Computed values

r2SCANh run on InAl31C16Se8S8 (space group P1) finished: net magnetization = 0.0 Bohr magnetons per atom
r2SCAN run on In2Ti2O7 (space group Pnma, #62) finished: formation energy = -2.6 eV per atom
r2SCAN run on Ni2ZnSi2 (space group P-3m1, #164) finished: formation energy = -0.4 eV per atom
r2SCAN run on (1 2 3) Ti5VIr6 surface (space group Immm, #71) finished: r²SCAN adsorption energy E_ads of molecularly adsorbed H2O = -0.97 eV
r2SCAN run on Ag2CdSiSe2S2 (space group Pc, #7) finished: formation energy = -0.5 eV per atom
BEEF-vdW, on RPBE's structures run on Zr2TiN (space group Immm), (001) surface finished: energy of adsorption Ead of hydrogen at the BEEF-vdW level = -1.04 eV
r2SCAN run on graphitic C3N4 (space group P-6m2, #187), NM calculation finished: ρ = 2.39 g cm⁻³, E_coh = 5.65 eV per atom [expt.: C3N4 (cubic (c-C3N4), primitive): density 2.62 g/cm³ (X-ray density, recovered to ambient, X-ray diffraction)]
r2SCAN run on (2 1 0) TaSn surface (space group P2_13, #198) finished: E_surf = 1.6 J/m²
r2SCAN+rVV10 run on Hf2SnSb3 (space group P-4m2), (001) surface finished: work function = 5.0 eV
r2SCAN+rVV10 run on NaYTe4 (space group P4/nbm, #125) finished: net magnetization = 0.0 Bohr magnetons per atom
r2SCAN+rVV10 run on Bi3AlS6 (space group P2_1/m, #11) finished: calculated smallest direct gap = 1.83 eV
r2SCAN run on tetragonal Ba2MgSi2O7 finished: net magnetization = 0.0 Bohr magnetons per atom
RPBE run on (1 1 1) L12 TiPt3 surface (remark: on (111), O next to Ti, H to Pt) finished: DFT-RPBE energy of side-by-side H2O dissociation products = -0.79 eV
r2SCAN run on LaNiZn (space group P-62m), (21-31) surface, no spin finished: E_surf = 1.1 J/m²
r2SCAN run on beta-LuAlB4 finished: net magnetization = 0.0 Bohr magnetons per atom
r2SCAN, Reuss's bound at 300 K run on Ti2In2N (space group R-3m, #166) finished: BR (300 K, r2SCAN) = 108.5 GPa
r2SCAN run on Sr2Pb(AsO4)2 (space group R-3m, #166) finished: net magnetization = 0.0 Bohr magnetons per atom
py-sc-fermi, on r2SCAN's energies with HSE06's band edges run on cubic perovskite BaZrO3, put: K, on: Ba, density: 19, kelvin: 700, level: hse06-edges finished: common logarithm of the number of mobile holes per cubic centimetre at 700 K = 14.0, EF − E_VBM (T = 700 K) = 1.00 eV
r2SCAN run on Sc3Hf2Sb3 (space group P6_3/mcm, #193) finished: elongation ratio of the Wulff shape = 1, flatness of the Wulff construction = 1.01, fractional area of the dominant set of symmetry-equivalent faces on the Wulff polyhedron = 38 %, weighted surface energy γ̄ (Wulff shape) = 1.27 J/m², formation energy of a 5 nm nanoparticle = -0.596 eV per atom, equilibrium morphology sphericity = 0.96
r2SCAN run on GdMg3Ni8 (space group R3m) finished: ρ = 7.20 g cm⁻³, energy relative to competing phases = 15 meV per atom, E_coh = 4.09 eV per atom, Fermi-level density of states = 0.85 per eV per atom
r2SCAN+rVV10 run on InSbTe2 (space group R3m, #160) finished: incompressibility = 25 GPa
r2SCAN+rVV10 run on GeC6As2H18Cl4 (space group P21/c) finished: formation energy = -0.3 eV per atom
r2SCAN+rVV10 run on CdMnI4 (space group C2/m, #12) finished: formation energy = -0.8 eV per atom
r2SCAN+rVV10 run on Ta3S2 (space group I4/mmm, #139) finished: elongation ratio of the Wulff shape = 1, flatness of the Wulff construction = 5.14, fractional area of the dominant set of symmetry-equivalent faces on the Wulff polyhedron = 72 %, weighted surface energy γ̄ (Wulff shape) = 0.65 J/m², formation energy of a 5 nm nanoparticle = -0.610 eV per atom, equilibrium morphology sphericity = 0.60
r2SCAN run on Mo2AlC MAX phase (space group P6_3/mmc, #194) finished: formation energy of the most stable exchange antisite pair = 1.88 eV
r2SCAN+rVV10 run on Ag3Ga (space group P-6m2) finished: incompressibility = 106 GPa
r2SCAN+U run on ordered Na0.5Li0.5MnFe2P3O12 (space group P1, #1) finished: ρ = 3.55 g cm⁻³, energy relative to competing phases = 8 meV per atom
r2SCAN0 run on Ag8Bi7NbF32 (space group I4/mmm, #139) finished: calculated band gap = 2.6 eV
AMSET (on r2SCAN's bands) run on TiZn16Ge15As8P24 (space group P1, #1), wavelength: 850, thickness: 1000, diameter: 30, bias: 2, gap: own, bands: semilocal finished: electron mobility (μe) in the PD = 59.7 cm²/(V s), μp in the photodiode = 300.5 cm²/(V s)
r2SCAN run on (0 2 1) Lu3Pd surface (space group Pnma, #62) finished: E_surf = 1.2 J/m²
r2SCAN run on Cu16Zn8Ge8OS31 (space group Cm), (11-1) surface finished: E_surf = 0.6 J/m²
the study of doping limits (r2SCAN+rVV10, against HSE06's band edges) run on GeAs2Se4 (space group R-3m, #166) finished: n-type dopability limit below the conduction-band minimum (CBM) = 0.95 eV, p-type doping limit above the VBM = 0.28 eV